formula; system; functional; remark; result
amorphous In-Ga-Zn oxide (In:Ga:Zn = 2:1:1); O atom (bonded to 2 In, 1 Ga and 1 Zn at 1.86 to 2.50 Å), defect-free, quenched sample 7; r2SCAN meta-GGA; "such values missed their lab check; a learned potential made the glass; the sign means little, as η is near 1"; "oxygen-17 quadrupolar coupling C_Q -3.32 MHz; asymmetry parameter of the nuclear quadrupole interaction 0.95"
low-density amorphous InGaZnO4 (5.53 g/cm³); O atom (bonded to 1 In and 2 Ga at 1.86 to 2.19 Å), non-defective cell, melt-quench realization 3; HSE06 on r2SCAN geometries; "such values missed their lab check; a learned potential made the glass"; oxygen-17 quadrupolar coupling C_Q 5.47 MHz
amorphous 2:2:1 indium-gallium-zinc oxide; "O atom (bonded to 1 In, 2 Ga and 1 Zn; 3.29 Å from the defect) at interstitial H (charge -1; as a hydroxyl; nearest metals Ga at 2.6 Å, In at 2.6 Å, Ga at 2.6 Å, In at 2.7 Å and Ga at 3.1 Å)"; r2SCAN meta-GGA; "such values missed their lab check; a learned potential made the glass; it may ionize in a larger cell; metals trap two of the electrons, and in HSE06 such forms are almost never as stable as charge +1"; "oxygen-17 quadrupolar coupling C_Q 3.69 MHz; asymmetry parameter of the nuclear quadrupole interaction 0.84"
amorphous 1:3:6 indium-gallium-zinc oxide; "O atom (bonded to 2 Ga and 1 Zn; 3.73 Å from the defect) at an O vacancy (charge +2; the missing O was bonded to 1 Ga and 2 Zn; nearest metals Ga at 1.8 Å, Zn at 2.6 Å, Zn at 3.0 Å, Zn at 3.3 Å and Zn at 3.5 Å)"; LAK on r2SCAN geometries; "such values missed their lab check; a learned potential made the glass; includes a lasting rearrangement of the glass"; oxygen-17 quadrupolar coupling C_Q 5.46 MHz
amorphous In-Zn oxide (In:Zn = 1:2); "O atom (bonded to 1 In and 3 Zn; 3.95 Å from the defect) at an O vacancy (charge 0; the missing O was bonded to 2 In and 2 Zn; nearest metals In at 2.0 Å, Zn at 2.0 Å, Zn at 2.1 Å, In at 2.4 Å and Zn at 3.4 Å)"; HSE06 on r2SCAN geometries; "such values missed their lab check; a learned potential made the glass; it may ionize in a larger cell"; oxygen-17 quadrupolar coupling C_Q 1.30 MHz
In-Zn-O in the amorphous phase (In:Zn at. ratio 1:1); "O atom (bonded to 4 In; 3.49 Å from the defect) at interstitial H (charge -1; as H on metal; nearest metals In at 1.8 Å, Zn at 2.3 Å, Zn at 2.6 Å, Zn at 2.7 Å and In at 3.2 Å)"; r2SCAN meta-GGA; "such values missed their lab check; a learned potential made the glass; usually not the lowest form at this charge; the sign means little, as η is near 1"; "oxygen-17 quadrupolar coupling C_Q 1.00 MHz; asymmetry parameter of the nuclear quadrupole interaction 0.94"
amorphous 4:2:3 indium-gallium-zinc oxide; O atom (bonded to 3 Ga at 1.84 to 1.94 Å), non-defective cell, melt-quench realization 4; r2SCAN meta-GGA; "such values missed their lab check; a learned potential made the glass"; "oxygen-17 quadrupolar coupling C_Q 4.43 MHz; asymmetry parameter of the nuclear quadrupole interaction 0.26"
amorphous 3:1:2 indium-gallium-zinc oxide; "O atom (bonded to 2 In, 1 Ga and 1 Zn; 3.11 Å from the defect) at interstitial H (charge +1; as a hydroxyl; nearest metals Zn at 2.3 Å, Zn at 2.4 Å, In at 2.6 Å, In at 2.6 Å and In at 2.8 Å)"; r2SCAN meta-GGA; "such values missed their lab check; a learned potential made the glass"; "oxygen-17 quadrupolar coupling C_Q 3.29 MHz; asymmetry parameter of the nuclear quadrupole interaction 0.61"